compound, space group, method, result
CaTbCuSe₃, Cmcm, r2SCAN, nearest-neighbour Cu–Se distance 2.43 Å; nearest-neighbour Tb–Se distance 2.85 Å; nearest-neighbour Ca–Se distance 2.99 Å
Cs₂TiCu₂Po₄, C222, r²SCAN+rVV10, zz component of the Cs electric-field-gradient tensor in its principal axis system -4.96 ×10²¹ V/m²; Cs quadrupolar asymmetry parameter η_Q 0.08; magnitude of the Cs quadrupole coupling constant 0.411 MHz; position of the highest-frequency peak in the cesium NQR spectrum 0.088 MHz; zz component of the Ti electric-field-gradient tensor in its principal axis system -0.051 ×10²¹ V/m²; Ti quadrupolar asymmetry parameter η_Q 0.93
Sr₂FeO₃Br, P4/nmm, r²SCAN+U+rVV10, mean Bader basin volume V_Bader of Sr 16.6 Å^3; mean Bader basin volume V_Bader of Fe 8.2 Å^3; mean Bader basin volume V_Bader of O 14.0 Å^3; mean Bader basin volume V_Bader of Br 33.6 Å^3
Ni₂RuRh, Cm, r2SCAN, net spin moment 0.00 μ_B/atom
La2InSn5, Pbam, r2SCAN, nearest-neighbour In–Sn distance 3.35 Å; nearest-neighbour La–Sn distance 3.37 Å
Ba4Pd4In, P42/n, r2SCAN, nearest-neighbour Pd–In distance 2.68 Å; nearest-neighbour Ba–Pd distance 3.13 Å
TlCrI4, C2/c, r²SCAN+U+rVV10, net spin moment 0.00 μ_B/atom
SnTe₃O₈, Ia3̄, r2SCAN, single-crystal elastic constant C11 101 GPa; single-crystal elastic constant C12 -1.2 GPa; single-crystal elastic constant C44 31.4 GPa
FeVO₄·H₂O, P1̄, r²SCAN+U, net spin moment 0.00 μ_B/atom
Sc₂Mn₃Ge, Ama2, r2SCAN, net spin moment 0.00 μ_B/atom
β-Gd₂B₄O₉, -, HSE06, calculated bandgap 7.21 eV
K₃Tl₃MnO₈, R3̄m, r2SCAN, m* of holes parallel to the (001) plane 1.6 mₑ; effective hole mass along the crystallographic c axis 5.8 mₑ